Crystal, Symmetry, measured, Theory, Incompressibility [GPa]
diiron silicide, P4/mmm, -, r²SCAN, 229
TiPdPt6, P4/mmm, -, r²SCAN, 254
Cu3Ag, P4/nmm, -, r²SCAN, 140
MgFe2B6, Immm, -, r²SCAN, 207
Mg2GeSe4, Pnma, -, r²SCAN, 48
V5Ru2, C2/m, -, r²SCAN, 245
TiNbPdAu, P4mm, -, r²SCAN, 179
AgMoTeO6, P-31c, -, r²SCAN, 79
Tb6Ni2Ga, Immm, -, r²SCAN, 60
NiCr3(SO4)6, R3, -, r2SCAN+U, 61
LiHSeO3, P212121, -, r²SCAN, 24
Co5Ni4, I4/mmm, -, r²SCAN, 224
FeCr2Te4, C2/m, -, r²SCAN, 48
Sr4MnSnO8, P4/mmm, -, r2SCAN+U, 131
Zr9Zn4O3, P6_3/mmc, -, r²SCAN, 135
Y2CoPt3Ga4, P-4m2, -, r²SCAN, 127
C4H17B11, P2_1/m, -, r2SCAN+rVV10, 10
Ta2NiSe7, C2/m, -, r2SCAN+rVV10, 39
RuBi4Br2, C2/m, -, r2SCAN+rVV10, 19
VIr, Cmcm, -, r²SCAN, 294
Zn3Ga2Al3, Immm, -, r²SCAN, 81
Sc2PtZn, P4/mmm, -, r²SCAN, 116
Sc2CuAg, P4/mmm, -, r²SCAN, 92
Ag2ScF5, Pnma, -, r²SCAN, 71
Sc6Co2In, Immm, -, r²SCAN, 74
V3Mo8, C2/m, -, r²SCAN, 254
Y4Al3Sn, Pmm2, -, r²SCAN, 67
OsC3O3I2, C2/m, -, r2SCAN+rVV10, 11
Sr4Rh7P6, Im-3m, -, r²SCAN, 96
CaCu2Ga3, P6/mmm, -, r²SCAN, 87
ScCr2Te4, C2/m, -, r2SCAN+rVV10, 53
rock-salt NaCl, Fm-3m, "bulk modulus 25.2 GPa (single crystal, adiabatic, ultrasonic)", r²SCAN, 28